DFT results

When a vacancy on the Ge site near the interface of HfO2/SiO2 on Si0.75Ge0.25(001) pseudomorphic to Si (7.3 Å deep in Si0.75Ge0.25, measured from interface 4 (lower (001) face of Si0.75Ge0.25 against SiO2), 1 Ge + 3 Si neighbours) is calculated with HSE06 (remark: one site in one model), the net spin magnetic moment in charge state +1 is 1 μ_B, the shortest distance between neighbouring atoms across the vacancy, Si-Ge, charge state +1 is 2.98 Å and the largest Hirshfeld atomic magnetic moment, on Si, in charge state +1 is 0.46 μ_B.

We ran HSE06 on C on Si's site with added H near the interface of SiO2 on 4H-SiC(11-20) (6.8 Å into the 4H-SiC from interface 1) (remark: one site in one model) and found that its net spin magnetic moment in charge state +1 is 0.00 μ_B.